{"formula": "amorphous InGaZnO₄", "case": "H atom (neighbours Zn at 1.65 Å (which has 4 O), Zn at 2.11 Å (3 O), In at 2.25 Å (3 O); nearest O at 2.65 and 2.71 Å) at an O vacancy holding one H (charge 0; as H on metal; the missing O was bonded to 1 In and 3 Zn; nearest metals In at 1.6 Å, Zn at 2.2 Å, Zn at 2.3 Å, Zn at 3.0 Å and In at 3.2 Å)", "xc": "HSE06 on r2SCAN geometries", "remark": "a learned potential made the glass; it may ionize in a larger cell; this form is never the stable one in HSE06", "net s spin on the atom (in its PAW sphere) [electrons]": 0.041}